Q: What does r2SCAN+U give for YAg$_{3}$Ni$_{4}$O$_{12}$ (Im$\bar{3}$, #204)?
A: The unscreened free-carrier plasma energy ħω_p is 2.65 eV, the solar absorptance α$_{s}$ (opaque) is 64 %, the VLT (10 nm film) is 49 % and the average interband contribution to Im(ε) in the 800–2500 nm range is 11.